DFT results

Q: What does HSE06+D3 give for PbMgGa2O4(OH)4 [P-1]?
A: The ΔHf is -1.56 eV atom⁻¹.

Q: What does r2SCAN+rVV10 give for NH4Mo6S12·3NH3 [P1]?
A: The ΔHf is -0.67 eV atom⁻¹.

Q: What does DFT-r2SCAN give for LiRu3 [P-3m1]?
A: The ΔHf is 0.08 eV atom⁻¹.

Q: What does r2SCAN+rVV10 give for Hf2SiAs3 [P-4m2]?
A: The ΔHf is -0.83 eV atom⁻¹.

Q: What does DFT-r2SCAN give for Ca2Mg2PtAs3 [P63/mmc]?
A: The ΔHf is -1.12 eV atom⁻¹.

Task: estimate the r2SCAN+rVV10 result for Li3AlVS4 [P21/m].
Answer: ΔHf -1.35 eV atom⁻¹

Task: estimate the DFT-r2SCAN result for Co6InSnC2 [Fm-3m].
Answer: ΔHf 0.11 eV atom⁻¹

Q: What does r2SCAN+rVV10 give for sodium hydroxide [P21/m]?
A: The ΔHf is -1.46 eV atom⁻¹.
Experimentally, NaOH (Cmcm) has a formation enthalpy of -425.8 kJ/mol (298 K).

Task: estimate the r2SCAN+rVV10 result for cadmium germanium nitride [I-42d].
Answer: ΔHf -0.15 eV atom⁻¹

Q: What does r2SCAN+U give for nickel tellurite [R-3]?
A: The ΔHf is -1.21 eV atom⁻¹.

Q: What does r2SCAN+rVV10 give for LuBiS3 [Pnma]?
A: The ΔHf is -1.38 eV atom⁻¹.

Q: What does r2SCAN+rVV10 give for BaAg8S5 [P21/m]?
A: The ΔHf is -0.47 eV atom⁻¹.

Task: estimate the DFT-r2SCAN result for Cr2GeO5 [C2/c].
Answer: ΔHf -2.15 eV atom⁻¹

Task: estimate the r2SCAN+rVV10 result for Pb8Tb18CoI18 [P-3m1].
Answer: ΔHf -1.20 eV atom⁻¹

Q: What does DFT-r2SCAN give for Te2Se [P-3m1]?
A: The ΔHf is 0.10 eV atom⁻¹.

Q: What does r2SCAN+rVV10 give for La4Re6O19 [I23]?
A: The ΔHf is -2.51 eV atom⁻¹.

Task: estimate the r2SCAN+rVV10 result for scandium bismuthide [P63/mmc].
Answer: ΔHf -0.86 eV atom⁻¹

Task: estimate the DFT-r2SCAN result for BaAl4O7 [Pnma].
Answer: ΔHf -3.29 eV atom⁻¹

Task: estimate the HSEsol result for Zn3Ga4Ge6N14 [P3].
Answer: ΔHf -0.38 eV atom⁻¹

Q: What does DFT-r2SCAN give for LiTa3Os4 [Im-3m]?
A: The ΔHf is -0.33 eV atom⁻¹.

Task: estimate the r2SCAN+rVV10 result for Ca3Ag2Sn2P4 [P-3m1].
Answer: ΔHf -0.69 eV atom⁻¹

Q: What does DFT-r2SCAN give for ZrCoGe [Pnma]?
A: The ΔHf is -0.68 eV atom⁻¹.

Task: estimate the DFT-r2SCAN result for TiMoC [P4/nmm].
Answer: ΔHf -0.61 eV atom⁻¹

Q: What does DFT-r2SCAN give for Be2BPN4 [Pc]?
A: The ΔHf is -1.18 eV atom⁻¹.